- TiWO2(PO4)2 [No. 85]: G0W0 with the Bethe-Salpeter equation (from r2SCAN) energy of the lowest direct exciton by G0W0 and the Bethe-Salpeter equation 3.82 eV, calculated binding energy of the exciton that the optical gap counts 1.17 eV
- Zn2SbBF4 [No. 19]: G0W0 with the Bethe-Salpeter equation (from r2SCAN) energy of the lowest direct exciton by G0W0 and the Bethe-Salpeter equation 3.91 eV, calculated binding energy of the exciton that the optical gap counts 0.38 eV
- NaSiC2 [No. 164]: G0W0 with the Wannier-Mott model (from r2SCAN) energy of the lowest direct exciton by G0W0 and the Bethe-Salpeter equation 2.37 eV
- m-LaVO4: G0W0 with the Bethe-Salpeter equation (from r2SCAN) energy of the lowest direct exciton by G0W0 and the Bethe-Salpeter equation 4.32 eV, calculated binding energy of the exciton that the optical gap counts 1.52 eV
- PbBiO2Br [No. 107]: G0W0 with the Bethe-Salpeter equation (from r2SCAN) energy of the lowest direct exciton by G0W0 and the Bethe-Salpeter equation 3.06 eV, calculated binding energy of the exciton that the optical gap counts 0.19 eV
- Na6HSe2F [No. 225]: G0W0 with the Bethe-Salpeter equation (from r2SCAN) energy of the lowest direct exciton by G0W0 and the Bethe-Salpeter equation 4.87 eV, calculated binding energy of the exciton that the optical gap counts 0.84 eV
- Hg2TaOF5 [No. 1]: G0W0 with the Bethe-Salpeter equation (from r2SCAN) energy of the lowest direct exciton by G0W0 and the Bethe-Salpeter equation 4.77 eV, calculated binding energy of the exciton that the optical gap counts 0.89 eV
- K2HgF2 [I4/mmm]: G0W0 with the Bethe-Salpeter equation (from r2SCAN) energy of the lowest direct exciton by G0W0 and the Bethe-Salpeter equation 3.78 eV, calculated binding energy of the exciton that the optical gap counts 0.82 eV
- Na2SrSnSe4 [No. 42]: G0W0 with the Bethe-Salpeter equation (from r2SCAN) energy of the lowest direct exciton by G0W0 and the Bethe-Salpeter equation 3.04 eV, calculated binding energy of the exciton that the optical gap counts 0.32 eV
- Na2TiSe2S [No. 44]: G0W0 with the Bethe-Salpeter equation (from r2SCAN) energy of the lowest direct exciton by G0W0 and the Bethe-Salpeter equation 2.08 eV, calculated binding energy of the exciton that the optical gap counts 0.55 eV
- Sr4Al6O11Te [Cm]: G0W0 with the Bethe-Salpeter equation (from r2SCAN) energy of the lowest direct exciton by G0W0 and the Bethe-Salpeter equation 4.03 eV, calculated binding energy of the exciton that the optical gap counts 1.12 eV
- CsAuS [No. 63]: G0W0 with the Bethe-Salpeter equation (from r2SCAN) energy of the lowest direct exciton by G0W0 and the Bethe-Salpeter equation 3.24 eV, calculated binding energy of the exciton that the optical gap counts 0.42 eV
- CdZr(BO3)2 [R-3]: G0W0 with the Bethe-Salpeter equation (from r2SCAN) energy of the lowest direct exciton by G0W0 and the Bethe-Salpeter equation 5.94 eV, calculated binding energy of the exciton that the optical gap counts 1.03 eV
- RbPb(CO3)F [No. 187]: G0W0 with the Bethe-Salpeter equation (from r2SCAN) energy of the lowest direct exciton by G0W0 and the Bethe-Salpeter equation 5.26 eV, calculated binding energy of the exciton that the optical gap counts 0.90 eV
- PbBrCl3 [No. 12]: G0W0 with the Bethe-Salpeter equation (from r2SCAN) energy of the lowest direct exciton by G0W0 and the Bethe-Salpeter equation 2.85 eV, calculated binding energy of the exciton that the optical gap counts 1.56 eV
- LiAl7Si2N10 [No. 4]: G0W0 with the Wannier-Mott model (from r2SCAN) energy of the lowest direct exciton by G0W0 and the Bethe-Salpeter equation 6.13 eV